With DFT-r2SCAN, we obtain for Al3Ni2Th (space group #191) a root-mean-square Fermi velocity of 5.87 10⁵ m/s, a plasma frequency along a of 5.01 eV, a plasma frequency along b of 5.01 eV and a plasma frequency along c of 4.28 eV. With DFT-r2SCAN, we obtain for Al2PtNi (space group #123) a root-mean-square Fermi velocity of 8.41 10⁵ m/s, a plasma frequency along a of 7.29 eV, a plasma frequency along b of 7.29 eV and a plasma frequency along c of 6.70 eV.